[r2SCAN+rVV10] cubic TmAu(110)/cubic CrN(100) junction (remark: this method failed a lab check: work of separation): work of separation = 2.22 J/m²
[r2SCAN] Ni substituting for Pt at the PtSi(110)/Si(111) interface, 1.3×10¹⁴ per cm² (remark: an idealized interface; this method failed its lab check): E(interstitial in Si interior) − E(main interface site) = 1.59 eV, interstitial site energy at the interface, referenced to the main interface site = 0.04 eV, energy at the Pt site in the second atomic layer of PtSi relative to the main interface site = 0.00 eV, energy on the Pt site in the third PtSi atomic layer relative to the main interface site = 0.19 eV, energy for Pt-site substitution in the PtSi interior with respect to the main interfacial site = -0.15 eV
[r2SCAN] Ir3Hf on amorphous HfO2 (remark: a learned potential made the glass): separated-electrode WF = 4.110 eV, unrelaxed work of separation = 2.870 J/m²
[r2SCAN with HSE06 band edges] Er on β-Ga2O3(001) (remark: this method failed its lab check; 4f levels left out): Schottky barrier Φn = -0.07 eV, Schottky barrier Φp = 4.25 eV
[r2SCAN+rVV10 with HSE06 band edges] single-layer MoSSe (S side down)/Ir(111) interface (remark: this method failed a lab check: a barrier's change between two contacts, against spectra): Schottky barrier Φn = 0.726 eV, Schottky barrier Φp = 1.222 eV
[r2SCAN+rVV10] D03-ordered Fe3Al(110)/tetragonal Pt2Si(112) junction: work of separation = 4.23 J/m², smallest cross-interface atomic separation = 2.40 angstrom, work function of the film minus that of the substrate = -0.43 eV
[r2SCAN+rVV10 with HSE06 band edges] Pm-3m SrTiO3(100) on P-3m1 La2O3(0001): ΔEv (film relative to the substrate) = -0.28 eV, ΔEc (film relative to the substrate) = -2.22 eV
[r2SCAN+rVV10] zircon-type HfSiO4(101)/tetragonal AlGaAs2(112) [zincblende (110)] junction: work of separation = 0.67 J/m², smallest cross-interface atomic separation = 1.84 angstrom, interface dipole (ID) = -0.83 eV
[r2SCAN] ZrGe2 on Cd2SeTe(001): γ_int = 0.14 J/m²
[r2SCAN with hybrid band edges] a-AlYO3 on top of GaN (remark: a learned potential made the glass): valence band offset (barrier for holes from the semiconductor into the insulator) = 1.379 eV
[r2SCAN+rVV10] rhombohedral RbHoSe2(10-14)/β-Mg2Si(110) junction: work of separation = 0.79 J/m², smallest cross-interface atomic separation = 2.70 angstrom, interface dipole (ID) = -1.52 eV
[r2SCAN+rVV10 with HSE06 band edges] Sn(100) on MgWO4(−111) (wolframite structure): Schottky barrier Φn = 0.47 eV
[r2SCAN+rVV10 with HSE06 band edges] tetragonal InGaSb2(100) [zincblende (110)] deposited on tetragonal ZnGeAs2(110): ΔEv (film relative to the substrate) = 0.16 eV, ΔEc (film relative to the substrate) = -0.75 eV
[r2SCAN with HSE06 band edges] LaIr5 on a BP(110) substrate (remark: this method failed its lab check): Schottky barrier Φn = 1.44 eV, Schottky barrier Φp = 0.51 eV
[r2SCAN] VNi2 on a SiGe(100) substrate: γ_int = 0.21 J/m²
[r2SCAN] TiN(001) film on InP(001) substrate, Pt on the Ti site at the interface, 1.43×10¹⁴ per cm² (remark: the Fermi level reaches a band edge; an idealized interface; this method failed its lab check on Si and Ge): dopant-induced shift of the electron Schottky barrier = -0.22 eV